Calculated properties

MoNi$_{8}$ [I4/mmm], wavelength: 633, thickness: 10; DFT (PBEsol); mean absorption of a small sphere in water from 400 to 700 nm 10.2 μm² per μm³; mean absorption of a small sphere in water from 700 to 1350 nm 2.4 μm² per μm³; mean ε2 of the transitions between bands from 800 to 2500 nm 73.5